DFT results

## short-circuited MoN(0001)/HfO$_{2}$(111)/MoN(0001) capacitor with a polar Pca2_1 film and Mo-terminated electrodes, 6 cation planes thick, NiAs-type MoN strained to fit the film, abrupt single-domain model, polarization counted from cubic fluorite
TASK on r²SCAN+rVV10 geometries results
remark: the same calculation in HSE06 missed its lab check; the electrode is strained by up to 5.9%
electron barrier (interface that the polarization points away from): 2.15 eV
electron barrier (interface that the polarization points toward): 2.03 eV
hole barrier (interface that the polarization points away from): 3.66 eV
hole barrier (interface that the polarization points toward): 3.78 eV

## clean (100) surface of TiN, reaction Mo(PhEt)2 → Mo(PhEt)* + PhEt* (Mo(PhEt)2 = bis(ethylbenzene)molybdenum) at a full inhibitor layer of butanethiol (bound by BuSH → C4H9S* + ½ H2; 5.6 per nm²), 1.78 nm² cell
r²SCAN+rVV10 results
remark: not checked against measurements; a structure isn't fully relaxed; from a constrained structure, not a true saddle; the inhibitors move aside, over an unknown barrier; the reference layer relaxed to a lower form
transition-state energy (relative to the separated reactants): 9.44 eV
shift of the transition-state energy by the inhibitor (inhibited less uninhibited surface, each at its best site): 9.46 eV

## alpha-quartz SiO$_{2}$, interstitial copper, net spin 1 μB at charge 0 and 0 μB at charge -1, in a metastable form at charge -1
hybrid DFT (HSE06) results
remark: one charge is never the lowest (negative U)
mass-weighted displacement ΔQ between the charge states (0/-1): 3.48 amu^½ Å
largest displacement of an atom between the charge states (0/-1): 0.28 Å

## beta-Si$_{3}$N$_{4}$ (0001) surface, 6.0 NH$_{2}$/nm² + 6.0 NH/nm², reaction N-HfCl3* + N2H4 → N-HfCl2(NHNH2)* + HCl (co-reactant's ligand exchange; following N-H* + HfCl4 → N-HfCl3* + HCl; the grafted Hf is bonded to one N and three NH2 of the surface), 1.50 nm² cell
r²SCAN+rVV10 results
remark: not checked against measurements
adsorption energy before reaction (negative if bound): -0.72 eV
reaction energy (from the separated reactants to the separated products): 0.91 eV
reaction energy (from the separated reactants to the separated products, at the best site found): 0.84 eV
reaction energy (from the separated reactants to the adsorbed products, before desorption): 0.19 eV
desorption energy of the gaseous product: 0.72 eV

## SiH$_{2}$I$_{2}$(a) → SiHI$_{2}$(a) + H(a) on the Mo(111) facet
RPBE//rev-vdW-DF2 results
remark: the path may rise further; it probably has a faster way to split; only an estimate, as no saddle converged
activation barrier from the adsorbed reactant: 0.12 eV
energy of the transition state relative to the gas-phase reactant: -0.08 eV

## bare hexagonal La2O3(0001), Cl atom (in Cl3Hf; bonded to Hf, and to La of the surface) of the adsorbed product of the step HfCl4 → HfCl3* + Cl*, coverage 0.83 per nm²
PBEsol ΔSCF on r²SCAN+rVV10 geometries results
remark: its lab check passed, but had no case like this; the product may have lower forms; a little less sure, as it converged slowly
core-level Cl 2p3/2 binding energy (from the vacuum level of the adsorbate-free surface, calibrated to one measured line): 203.39 eV

## Ru self-diffusion along the Σ7 (0001) twist grain boundary in hcp Ru
DFT (r2SCAN) results
remark: this method missed its lab check
formation energy of the Ru vacancy: 1.89 eV
formation energy of the Ru self-interstitial: 4.71 eV

## aqueous cleavage of the Si-C bond of Si(OH)3-C2H5 (a cluster model of a low-k film, as made or after a plasma) by OH⁻, 3 further explicit waters, etchant at 1 mol/L, associative path
r²SCAN-D4/SMD//B3LYP-D4 results
remark: this method missed its lab check
Gibbs energy of the reactant complex relative to the separated reactants (25 °C): -8.2 kJ/mol
Gibbs energy of the first transition state relative to the separated reactants (Si-O forms, 25 °C): 48.7 kJ/mol
Gibbs energy of the intermediate relative to the separated reactants (adduct, 25 °C): 38.8 kJ/mol
Gibbs energy of the second transition state relative to the separated reactants (Si-C breaks and H transfer, 25 °C): 126.5 kJ/mol
Gibbs energy of the product complex relative to the separated reactants (25 °C): -106.9 kJ/mol

## Os adatom on free-standing monolayer 2H-MoTe$_{2}$
dielectric-dependent range-separated hybrid r²SCAN results
most stable charge with Fermi level in mid gap: 0.00 e
highest stable charge: 1 e
lowest stable charge: -1 e

## gas-phase ion-pair formation e⁻ + GaMe(OMe)2 → Ga(OMe)2⁺ + CH3⁻ + e⁻
CCSD(T)//ωB97X-D3(BJ) results
remark: not checked against measurements
thermochemical threshold energy at 0 K: 10.62 eV

## In-Ga-Zn oxide (amorphous, 2:1:2 metal atomic ratio), O atom (bonded to 4 In; 3.81 Å from the defect) at an O vacancy (charge 0; the missing O was bonded to 1 In, 1 Ga and 1 Zn; nearest metals Zn at 1.7 Å, In at 1.8 Å, Ga at 2.4 Å, Zn at 2.9 Å and In at 3.2 Å)
HSE06 on r²SCAN geometries results
remark: such values missed their lab check; a learned potential made the glass
quadrupole coupling C_Q of ¹⁷O: -3.22 MHz

## cubic Si (space group Fd$\bar{3}$m), Si primary knock-on atom (PKA), bonded to 4 Si, 144-atom cell at 0 K, kicked along [-0.17 -0.23 1], 39° from pointing at a bonded neighbour, on a line that passes 1.5 Å from the Si atom 1.8 Å ahead, one trajectory after a recoil of 20.6 eV
RPBE on r²SCAN geometries results
remark: not checked against measurements
potential energy over the perfect crystal's (at the trajectory's highest frame): 15.77 eV

## Pca2_1 HfO$_{2}$(111) ferroelectric capacitor with Si-terminated CoSi$_{2}$(111) electrodes under short-circuit boundary conditions, 6 cation planes thick, fluorite-type CoSi2 strained to fit the film, abrupt single-domain model, polarization counted from cubic fluorite, at the interface that the polarization points away from
r²SCAN+rVV10 results
remark: not checked against measurements; the electrode is strained by up to 5.3%
areal density of contacts from the film's O to the electrode's Si: 6.7 per nm²
shortest length of contacts from the film's O to the electrode's Si: 1.69 Å
mean length of contacts from the film's O to the electrode's Si: 1.75 Å
areal density of contacts from the film's Hf to the electrode's Si: 20.1 per nm²
shortest length of contacts from the film's Hf to the electrode's Si: 3.08 Å
mean length of contacts from the film's Hf to the electrode's Si: 3.27 Å

## gaseous SbCl2, name: antimony dichloride
ωB97M-V//ωB97X-D3(BJ) results
remark: a ground state's spin is unsure
change in the anion's energy on relaxing from the neutral's geometry: -0.20 eV

## dimerized Si$_{0.5}$Ge$_{0.5}$(100) (2×1) with one Cl adsorbed on every dimer atom, one impact of a neutral 25 eV Ar atom, incident along the normal, on a line that passes 0.53 Å from Cl 2.0 Å above the top and 1.22 Å from Ge at the top, slab at 0 K, depths below the host's highest atom, negative above it
r²SCAN molecular dynamics results
remark: one trajectory, not a mean
gain in potential energy (at 205.9 fs): 12.95 eV
gain in potential energy (at 331.9 fs): 12.13 eV

## low-density amorphous structure of InGaZnO$_{4}$ at 5.24 grams per cubic centimetre, In atom (bonded to 5 O; to 6 O without the defect; 3.94 Å from the defect) at an O vacancy holding one H (charge -1; as H on metal; the missing O was bonded to 1 Ga and 2 Zn; nearest metals Zn at 1.6 Å, Ga at 1.7 Å, Zn at 2.1 Å, Zn at 2.8 Å and Zn at 3.7 Å)
DFT (r2SCAN) results
remark: such values missed their lab check, which had only other elements; a learned potential made the glass; it may ionize in a larger cell; metals trap two of the electrons, and in HSE06 such forms are almost never as stable as charge +1; the sign means little, as η is near 1
quadrupole coupling C_Q of ¹¹⁵In: 321 MHz
field-gradient asymmetry η: 0.97

## free-standing Hf$_{0.5}$Zr$_{0.5}$O$_{2}$ slab (parent phase: monoclinic P21/c, orientation: ($\bar{1}$11), cation layers: 2), Hf and Zr in alternate planes, with 4 H2O taken up on each face per 44 Å² cell
r²SCAN+rVV10 results
remark: not checked against measurements
energy relative to the bulk monoclinic (P21/c) phase and free H2O at 0 K: -274.1 meV per cation

## H_i defect in amorphous In-Ga oxide, cation ratio In:Ga = 1:5, 180-atom sample no. 6
r²SCAN + transition-state theory results
remark: a learned potential made the glass; not checked against measurements
ratio of the proton's diffusivity to the deuteron's (at 100 °C): 1.3
ratio of the proton's diffusivity to the deuteron's (at 200 °C): 1.3
ratio of the proton's diffusivity to the deuteron's (at 300 °C): 1.4
ratio of the proton's diffusivity to the deuteron's (at 400 °C): 1.4

## aqueous reaction Si(OH)$_{3}$-CH$_{3}$ + H2O (Si–C cleavage, low-k organosilicate cluster model), 3 further explicit waters, in pure water, associative path
ωB97M-V/SMD//B3LYP-D4 results
remark: this method missed its lab check
gas-phase electronic part of the Gibbs energy barrier at 25 °C: 144.5 kJ/mol
continuum solvation part of the Gibbs energy barrier at 25 °C: 6.8 kJ/mol
zero-point part of the Gibbs energy barrier at 25 °C: 6.0 kJ/mol
thermal enthalpy part of the Gibbs energy barrier at 25 °C: -6.3 kJ/mol
entropic (-TΔS) part of the Gibbs energy barrier at 25 °C: 56.9 kJ/mol

## layer of atomic O on the Si-terminated C54-TiSi2(111) surface, axes a < b < c, 10.3 O atoms/nm²
r²SCAN+rVV10 on rescaled rev-vdW-DF2 geometries results
remark: the same calculation in rev-vdW-DF2 missed its lab check on pure metals; the clean surface is partly reconstructed; metastable, as a structure with one of the layer's atoms under the surface lies lower
mean adsorption energy per O atom (O taken from gaseous H2O minus H2, negative if exothermic): -1.37 eV

## chlorinated monoclinic HfO$_{2}$($\bar{1}$11) surface at a Cl coverage of 9.2 nm⁻², reaction Hf* + 4 Cl* + TMEDA(g) → Hf vacancy + HfCl4(TMEDA)(g) (TMEDA = tetramethylethylenediamine) at a top Hf atom (originally bonded to 4 O and 3 Cl), 1.31 nm² cell
HSE06-D3(BJ)//r²SCAN+rVV10 results
remark: not checked against measurements; includes the strain of a crowded layer; may include a rearrangement of the surface
overall reaction energy per atom removed: 0.09 eV

## orthorhombic HfO2(100) on amorphous Al2O3, Hf atom (bonded to 7 O at 1.95 to 2.81 Å; 1.2 Å into the orthorhombic HfO2 from the interface) in a stack
HSE06 ΔSCF results
remark: atoms' shifts narrowly missed their lab check; one small model of the interface; the frozen core made Hf's shifts 21% too large in test molecules
core-level Hf 4f binding-energy shift (relative to the mean line inside the orthorhombic HfO2): -0.12 eV

## Co/Si-terminated CoSi(100): SiI$_{3}$OC(CH$_{3}$)(CHC(CH$_{3}$)(O))* -> acac* + SiI$_{3}$*, acac: acetylacetonate
harmonic transition-state theory on r²SCAN+rVV10//rev-vdW-DF2 results
remark: the same calculation in rev-vdW-DF2 missed its lab check on barriers; a lower, chelated state may have been missed; only an estimate, as no saddle converged; the slab's lower magnetic state isn't used; further bonds break past the saddle
log10 of the forward rate constant in s⁻¹ (200 °C): 6.4
log10 of the forward rate constant in s⁻¹ (300 °C): 7.8
log10 of the forward rate constant in s⁻¹ (400 °C): 8.7

## pseudomorphic Rh overlayer on Al(100), 3 monolayers
r²SCAN+rVV10 results
work function: 4.84 eV
shortest distance from the first layer to substrate Al: 2.51 Å
magnitude of the top layer's Hirshfeld spin moment per atom: 1.05 μB
top layer's d-band centre relative to the Fermi level: -1.71 eV